Computed values

amorphous SiO2 with a surface OH density of 4.1 nm⁻², etch step (*O)SiCl3 + HCl(g) + H2O(g) → *OH + H2O(g) + SiCl4(g) (HCl breaking the last Si-O back bond, with H2O as the proton's relay; once the site has reacted with 2 HCl), Si site with initial bond lengths Si-O 1.61 Å and Si-Cl 2.01, 2.03, 2.04 Å, breaking the 1.61 Å bond, 1.45 nm² cell by r2SCAN+rVV10 (remark: one patch of a glass that a learned potential made; one site of one small amorphous model; the surface is metastable, as it has a lower form) → zero-point correction to the transition-state energy (relative to the separated reactants) 0.24 eV, zero-point correction to the reaction energy (from the separated reactants to the separated products) 0.11 eV